B3LYP-D4/C-PCM with no outer waters gives Hf(NH3)(OH)2(H2O)5²⁺ (aq) (dodecahedral, singlet) an O-H bond distance (most positive H) of 0.971 Å, a ZPVE of 495.6 kJ/mol and a coordination number of hafnium of 8. PBEsol ΔSCF on r2SCAN geometries predicts that Si_B–H_i in boron nitride (space group F-43m, no. 216) (charge 0, atom: Si with 1 H at 1.41 Å and 4 N at 1.71 to 1.76 Å, part of the defect) (remark: such values missed their lab check; the frozen core may make Si's shifts 10 to 20% too large) has a Si 2p BE shift referenced to the silicon-on-boron defect with charge +1 of -1.78 eV. optB86b-vdW on r2SCAN geometries gives a Si_i center in zirconium (space group P63/mmc, no. 194) (remark: not checked against measurements) an impurity formation energy of Si with μ_Si = E_bulk(Si) of 0.33 eV. rev-vdW-DF2//r2SCAN+rVV10 gives the reaction TaCl5 → TaCl4* + Cl* at a full inhibitor layer of butanethiol (bound by BuSH → C4H9S* + ½ H2; 5.9 per nm²) on bare Mo(110) (1.54 nm² cell) (remark: not checked against measurements; its electronic state is in doubt; the inhibitors move aside, over an unknown barrier; the top may be a constrained point on the way into the layer) an apparent barrier (transition state vs. separated reactants) of 2.68 eV. ωB97X-D3(BJ) predicts that gaseous AlCl2(OSiMe3)⁺ (doublet, cation of: dichloro(trimethylsiloxo)aluminium) has an E_ZPE of 3.187 eV. scalar-relativistic r2SCAN gives a single gas-phase pair of neutral Ne and Cs atoms (lowest electronic state found, spin-unrestricted) a ⟨S**2⟩ at r = 1.2 Å of 0.75, a ⟨S**2⟩ at r = 1.3 Å of 0.75, a ⟨S**2⟩ at r = 1.4 Å of 0.75, a ⟨S**2⟩ at r = 1.5 Å of 0.75, a ⟨S**2⟩ at r = 1.6 Å of 0.75 and a ⟨S**2⟩ at r = 1.8 Å of 0.75. ωB97M-V//ωB97X-D3(BJ) predicts that the gas-phase dissociation C2F5COF⁻ → CF3CF2CO⁻ + F (parent molecule: pentafluoropropionyl fluoride) (remark: not checked against measurements) has a ΔE_diss(0 K) of 3.95 eV. B2GP-PLYP-D3(BJ)//ωB97X-D3(BJ) predicts that gas-phase AlCl2(NSi2H6) fragmenting into AlCl(NSi2H6) and atomic chlorine (remark: not checked against measurements) has a dissociation energy at 0 K of 4.99 eV. transition-state theory on optB88-vdW//r2SCAN+rVV10 predicts that bis(tert-butylimido)bis(dimethylamido)molybdenum adsorbed on a full inhibitor layer of acetic acid (bound by AcOH + OH* → C2H3O2* + H2O; 3.4 per nm²) on amorphous SiO2 with 4.1×10¹⁴ OH/cm² (1.45 nm² cell, gas at 10 Pa) (remark: not checked against measurements; one patch of a glass that a learned potential made; the slab has a lower form; with estimated vibrations) has a log10(θ) at adsorption-desorption equilibrium for the intact molecule, 250 °C, reactions ignored of -5.3. LAK on r2SCAN geometries gives an O atom (bonded to 2 In and 1 Ga; 3.28 Å from the defect) at an O vacancy holding two H (charge 0; as two H on metals; the missing O was bonded to 2 Ga and 1 Zn; nearest metals Zn at 1.8 Å, Ga at 2.0 Å, Ga at 2.2 Å, In at 3.6 Å and Zn at 3.7 Å) in a-InGaZnO4 (cooling rate 270 K/ps) (remark: such values missed their lab check; a learned potential made the glass; includes a lasting rearrangement of the glass) a ¹⁷O quadrupolar coupling constant C_Q of 3.70 MHz. HISS gives an interstitial O2 molecule in amorphous In-Ga-Zn oxide (In:Ga:Zn = 1:4:1) (at a site beside a void where it rests at charge 0 as a triplet O2 molecule, with O bonded to no metal, and O bonded to no metal, Fermi level at the conduction band minimum, against O2 gas) (remark: a learned potential made the glass; not checked against measurements, and a related check on crystals missed; without dispersion; one site in one model) a formation energy in charge state 0 of 1.14 eV, a formation energy in charge state -1 of -0.27 eV and a formation energy in charge state -2 of -1.12 eV. ωB97M-V//ωB97X-D3(BJ) gives gaseous HfCpF2 (name: (cyclopentadienyl)difluorohafnium) (remark: not checked against measurements) a vertical ionization energy of 6.81 eV, an adiabatic ionization energy of 6.69 eV, a vertical electron affinity of 0.39 eV, an electron affinity E(optimized neutral) − E(optimized anion) of 0.47 eV and a vertical detachment energy of the anion of 0.51 eV. harmonic transition-state theory on optB88-vdW//rev-vdW-DF2 gives the reaction Ru(EtCp)(dmpd)* → Ru(dmpd)* + (EtCp)* on Ru(0001) precovered with 3.8 NH per nm² (1.59 nm² cell, dmpd: 2,4-dimethylpentadienyl) (remark: the same calculation in rev-vdW-DF2 missed its lab check on clean surfaces' barriers; the saddle is mainly another motion than the bond's breaking; may be too fast, as any rise to the separated fragments isn't counted) a log10 k_f(200 °C) in s⁻¹ of 1.5, a log10 k_f(300 °C) in s⁻¹ of 3.5 and a log10 k_f(400 °C) in s⁻¹ of 4.9. r2SCAN+rVV10 gives monoclinic Hf0.5Zr0.5O2, space group P21/c, with Lu on 12.5% and Ta on 12.5% of cation sites (stress-free, one quasi-random Hf12Zr12Lu4Ta4O64 cell) an effective coordination number of Lu of 6.7, a mean bond distance of Lu to its bonded neighbours of 2.214 Å, an effective coordination number of Hf of 6.7, a mean bond distance of Hf to its bonded neighbours of 2.129 Å, an effective coordination number of Zr of 6.7 and a mean bond distance of Zr to its bonded neighbours of 2.138 Å. r2SCAN+rVV10 gives a 3-atom Ru cluster on CH3-terminated Si(111), with one CH3 per top-layer Si atom (lowest form found, unreacted with the surface) (remark: this method missed its lab check; rests on an intact structure that is metastable against reacting with the surface) an energy per atom relative to the bulk metal of 4.17 eV and a per-atom atomization energy of the supported cluster, to free atoms and the bare surface of 2.50 eV. r2SCAN+rVV10 predicts that (Sb, N) co-doped rutile TiO2 with 1 Sb replacing Ti and 1 N replacing O in 8 formula units (lowest arrangement found, stress-free, space group Imm2, the ideal rutile cell's axes a ≤ b) (remark: not checked against measurements; functionals disagree on how polar it is; undoped rutile TiO2 comes out much too soft; includes local shifts around the defects) has a mean Ti polar displacement ⟨u_a⟩ of 0.006 Å, an average b-axis polar displacement of titanium atoms of 0.006 Å, a mean Ti polar displacement ⟨u_c⟩ of 0.000 Å and an ionic polarization calculated from formal charges of 1.2 μC cm⁻². DD-PBE0 on r2SCAN+rVV10 geometries gives vacancy-containing SrTiO3 perovskite (1 Sr-site and 1 O-site vacancy in 4 formula units) (lowest arrangement found, stress-free, space group P1) (remark: not checked against measurements) a calculated band-gap energy of 3.89 eV. ωB97M-V//ωB97X-D3(BJ) predicts that the gas-phase dissociation ZnMe(SMe)⁻ → ZnMe⁻ + SMe (remark: not checked against measurements; the ion is at best metastable) has a ΔE_diss(0 K) of 2.56 eV. PBEsol gives Sc3Cu4Si4 (space group Immm, no. 71) (r2SCAN structure, axes a < b < c) a v_F (Fermi-surface average) of 5.43 ×10⁵ m/s. r2SCAN-D4//ωB97X-D3(BJ) gives the gas-phase ion-pair formation e⁻ + Ta(NtBu)Cl3 → TaCl3⁻ + NtBu⁺ (rearranged) + e⁻ (remark: not checked against measurements; the double hybrid and the other functionals disagree; a ground state's spin is unsure) a reaction threshold energy from thermochemistry at 0 K of 10.76 eV. rev-vdW-DF2 on r2SCAN+rVV10 geometries predicts that one Ir adatom on free-standing monolayer 1H-MoS2 with three vacant S columns around one ring (remark: the same calculation in r2SCAN+rVV10 missed its lab check; may not be converged) has a transition-state energy for penetration relative to the free atom of -6.88 eV and a saddle-point energy for permeation through the sheet, relative to an adatom on the pristine sheet of -3.42 eV. rev-vdW-DF2 predicts that MoOI2* → MoI2* + O* on the Si-terminated tetragonal MoSi2(112) surface has a r(Mo···O) of the scissile bond in the transition structure of 2.25 Å, a rigid-slab imaginary frequency at the first-order saddle point, given as a positive number of 69 cm-1, a Bader charge on the adsorbate in the transition state (net) of -1.67 e and a zero-point vibrational energy correction to the forward reaction barrier of -0.02 eV. r2SCAN predicts that an O atom (bonded to 1 In and 2 Ga; 2.35 Å from the defect) at an O vacancy holding one H (charge -1; as H on metal; the missing O was bonded to 1 In and 2 Ga; nearest metals Ga at 1.6 Å, Ga at 2.2 Å, In at 2.5 Å, Ga at 2.7 Å and Ga at 3.5 Å) in amorphous In-Ga-Zn-O (In:Ga:Zn = 2:3:1) (remark: not checked against measurements; a learned potential made the glass; it may ionize in a larger cell; metals trap two of the electrons, and in HSE06 such forms are almost never as stable as charge +1; without the cell's charged background, about 0.2 eV higher per unit of positive charge; with the core hole its sign may differ) has an initial-state O 1s core-level binding energy shift relative to the O average in the defect-free film of 0.21 eV and a change in the atom's initial-state O 1s binding energy on introducing the defect of 0.14 eV. r2SCAN-D4//ωB97X-D3(BJ) predicts that the gas-phase dissociation B(O)Me → BMe + O (remark: not checked against measurements) has a dissociation energy at 0 K of 9.45 eV.